crystal & system & theory & remark & result \\
\hline
a-SiO$_2$ with an OH site density of 4.1 sites/nm² & reaction O-H* + WCl5 → O-WCl4* + HCl, 1.45 nm² cell & HSE06-D3(BJ)//r²SCAN+rVV10 with a ωB97M-V cluster correction & r2SCAN+rVV10 missed its lab check on barriers; a lower path may exist; one patch of a glass that a learned potential made; the saddle may be that of another motion; the slab has a lower form & apparent activation energy relative to the separated reactants -0.67 eV \\
amorphous Si3N4 with 4.3 NH2 and 4.3 NH per nm² & reaction FC6H4NH2 → C6H5FN* + H* (by N-H scission, opening one of the surface's Si-N bonds), 1.16 nm² cell & rev-vdW-DF2//r²SCAN+rVV10 & r2SCAN+rVV10 missed its lab check on barriers; a lower path may exist; its edge-sharing tetrahedra may be unusually reactive; one patch of a glass that a learned potential made; the slab has a lower form & apparent activation energy relative to the separated reactants 0.69 eV \\
W (110), bare & reaction Hf(NMe2)4 → Hf(NMe2)3* + NMe2* (Hf(NMe2)4 = tetrakis(dimethylamido)hafnium) at a full inhibitor layer of methanethiol (bound by MeSH → CH3S* + ½ H2; 8.1 per nm²), less one molecule per cell,, 1.48 nm² cell & r²SCAN+rVV10 & not checked against measurements; a higher saddle may lie on the way; an unconfirmed saddle; the inhibitors move aside, over an unknown barrier; the reference layer relaxed to a lower form & apparent activation energy relative to the separated reactants 2.59 eV; E$_{TS}$ − E$_{IS}$, with the adsorbed state as initial state (IS) 3.42 eV; increase in TS energy caused by the inhibitor, relative to the uninhibited surface, each at its best site 6.18 eV \\